Simulation summary

BaLa2O4 [Cmcm, no. 63]; PBEsol+D3 (remark: doubtful: it includes the strain energy of another functional's geometry); E_f: -3.33 eV/atom
shandite-type Rh3Pb2S2, (0001)-plane biaxial strain: -1.6%; r²SCAN; atomic volume: 18.7 A^3/atom
ullmannite-type IrBiS, -2.4% strain applied along the [001] axis; TASK; calculated band gap: 1.12 eV
L10 PdAu [P4/mmm, no. 123]; r²SCAN; ΔE vs. R-3m order: -23.11 meV atom⁻¹
La2GeBr2 [P-3m1, no. 164]; vdW-DF-C09; atomic volume: 31.8 A^3/atom
cubic perovskite GeTiO3; rev-vdW-DF2+U; frequency of the lowest Γ-point optical mode (negative values denote imaginary frequencies): -211.5 cm-1; strong-absorption onset (α = 10 μm⁻¹): 2.954 eV; 589 nm reflectivity: 30.57 %; optical constant n at 589 nm: 3.473; 589 nm extinction coefficient: 0.012; optical constant n at 193 nm: 1.348
CrB-type NbB, (010)-plane biaxial strain: +3%; AM05; 589 nm reflectivity: 51.81 %; optical constant n at 589 nm: 3.194; 589 nm extinction coefficient: 2.987; optical constant n at 193 nm: 1.804; 193 nm extinction coefficient: 2.367
Be2Mg3Se2Te3 [R3m, no. 160], (0001)-plane biaxial strain: +1%; SCAN+rVV10; mh* (harmonic average over directions): 0.490 m0; E(ε) − E(0): 1.397 meV atom⁻¹; mean in-plane normal stress in the tension-positive convention: 0.871 GPa
MgZn7O8 [Cm], +1.6% biaxial strain in the (100) plane; r²SCAN; mh* (harmonic average over directions): 0.675 m0; E(ε) − E(0): 3.467 meV atom⁻¹; mean in-plane normal stress in the tension-positive convention: 2.946 GPa
Hf2TiCr3C2 [P3m1, no. 156]; PET-OMat-S (machine-learned potential); frequency of the lowest Γ-point optical mode (negative values denote imaginary frequencies): 16.36 cm-1
Ga2Sn4BiAs [Aem2], +3.6% biaxial strain in the (001) plane, other dimensions held; r²SCAN; DOS within ~0.4 eV of EF: 0.147 states/eV per atom; E(ε) − E(0): 23.56 meV atom⁻¹; mean in-plane normal stress in the tension-positive convention: 3.053 GPa
MgCdZnS3 [P63mc]; SCAN+rVV10; atomic volume: 22.1 A^3/atom